DFT results

step from cyclo[C(CH2)CHCHCHCH]* and O* (initial state) to cyclo[C(CH)CHCHCHCH]* and OH* (final state) on the Rh(100) facet; rev-vdW-DF2; transition-state C–H bond length for the bond being broken: 1.59 Å; transition-state H–O distance for the bond being formed: 1.10 Å; magnitude of the imaginary vibrational wavenumber at the saddle point, slab kept rigid: 458 cm^-1; transition-state net Bader charge of the adsorbate: -0.93 e; zero-point vibrational energy correction to the forward reaction barrier: -0.17 eV
dissociation of adsorbed (CH3)3CNH2 into adsorbed CH3C(CH2)(CH3)NH2 and H on Ir(111) at an EtCp precoverage of 1.9 nm⁻², 1.61 nm² cell; rev-vdW-DF2; transition-state C–H bond length for the bond being broken: 1.49 Å; magnitude of the imaginary vibrational wavenumber at the saddle point, slab kept rigid: 870 cm^-1; transition-state net Bader charge of the adsorbate: 0.14 e; zero-point vibrational energy correction to the forward reaction barrier: -0.14 eV